DFT results

aqueous-phase [Pd(C2O4)(OH)(H2O)]−, square planar, singlet, ligand bound by 2 carboxyl O; ligand, in any protonation state: oxalate by ωB97M-V/SMD//B3LYP-D4 with no outer waters => partial charge on Pd from IAO population analysis 0.97 e, q_IAO(ox) -1.50 e, IAO charge on the water ligand 0.16 e, net charge of the coordinated OH group in the intrinsic atomic orbital basis -0.64 e, q_IAO(most positive H) 0.445 e
aqueous [Pd(C3H2O4)(OH)(H2O)]⁻, square planar, singlet, ligand bound by 2 carboxyl O; ligand, in any protonation state: malonate by ωB97M-V/SMD//B3LYP-D4 with no outer waters => partial charge on Pd from IAO population analysis 0.97 e, intrinsic atomic orbital charge on the malonate ligand -1.49 e, IAO charge on the water ligand 0.16 e, net charge of the coordinated OH group in the intrinsic atomic orbital basis -0.64 e, q_IAO(most positive H) 0.443 e
[Pd(C2H7NO)2]²⁺ in aqueous solution, square planar, singlet, ligand bound by 2 alcohol OH and 2 amine N, protonated at coordinated alcohol O ×2; ligand, in any protonation state: ethanolamine by ωB97M-V/SMD//B3LYP-D4 with no outer waters => partial charge on Pd from IAO population analysis 0.91 e, mean intrinsic atomic orbital charge per ethanolamine ligand 0.54 e, q_IAO(most positive H) 0.443 e